Computed values

compound; space group; theory; result
Nb₂NiSi₂; C2/m, #12; r2SCAN meta-GGA; "reflectance (450 nm) 48 %; reflectance (550 nm) 52 %; reflectance (633 nm) 52 %; reflectance (650 nm) 52 %"
Mg3MnO4; Pmmm; r2SCAN+U; energy of formation -2.76 eV per atom